monoclinic ZrScRh<sub>10</sub> (space group C2/m, monoclinic), [100] axis strained uniaxially by -0.75% / HISS / DOS near E<sub>F</sub> (about ±0.4 eV): 0.651 states/eV per atom / strain energy per atom: 0.511 meV per atom / uniaxial tensile stress (negative in compression): -1.676 GPa
tetragonal Li<sub>2</sub>HgSiSe<sub>4</sub> (space group I-4, tetragonal) / GGA-PBEsol / shear modulus (VRH average): 13.51 GPa / Hill Young's modulus E<sub>H</sub>: 35.94 GPa / elastic stiffness c11: 47.33 GPa / elastic stiffness c12: 25.89 GPa / elastic stiffness c13: 31.14 GPa